## CuHf2Sb3 in P-4m2
vdW-DF-cx results
mean density of states in a window of roughly ±0.2 eV centred on E$_{F}$: 0.522 states/eV per atom

## monoclinic CdNbI$_{4}$ in C2/m
vdW-DF3-opt1 results
mean density of states in a window of roughly ±0.2 eV centred on E$_{F}$: 0.700 states/eV per atom